Computed values

| compound | space group | system | theory | remark | result |
|---|---|---|---|---|---|
| SrAg2Al | R3m, #160 | - | HSE | - | N(E) within ~0.2 eV of EF 0.443 states/eV per atom; average vF 7.635 10⁵ m/s |
| Ti6Ga2N | P-3m1, #164 | - | r²SCAN | - | N(E) within ~0.2 eV of EF 0.940 states/eV per atom |
| ScZrTi2As2 | I4mm, #107 | constrained to the ScZrTi2Sb2 lattice | HSE | - | N(E) within ~0.2 eV of EF 0.585 states/eV per atom |
| ZrNi4Sn | F-43m, #216 | constrained to the ZrNi4Zn lattice | r²SCAN | - | N(E) within ~0.2 eV of EF 0.813 states/eV per atom; polarization-averaged intraband plasma energy 2.465 eV; direction-averaged ρλ 15.88 10⁻¹⁶ Ω m² |
| CaZn3Al | I4mm, #107 | - | r²SCAN | - | N(E) within ~0.2 eV of EF 0.393 states/eV per atom; polarization-averaged intraband plasma energy 6.771 eV; ab-plane unscreened plasma frequency 6.552 eV; Drude ħω_p (c-axis component) 7.189 eV; direction-averaged ρλ 10.34 10⁻¹⁶ Ω m²; ρ0λ within the basal plane 10.36 10⁻¹⁶ Ω m² |
| NiRhF6 | R-3, #148 | - | LDA | - | N(E) within ~0.2 eV of EF 0.867 states/eV per atom; spin polarisation near the Fermi level -42.78 %; maximum local spin moment 1.664 Bohr magnetons |
| InAl2Sn | Fm-3m, #225 | constrained to the InGa2Sn lattice | MS-PBEl | doubtful | N(E) within ~0.2 eV of EF 0.443 states/eV per atom; average vF 12.32 10⁵ m/s |
| Y2InSn | Amm2, #38 | - | r²SCAN | - | N(E) within ~0.2 eV of EF 0.663 states/eV per atom; average vF 3.889 10⁵ m/s; polarization-averaged intraband plasma energy 3.354 eV; direction-averaged ρλ 18.95 10⁻¹⁶ Ω m² |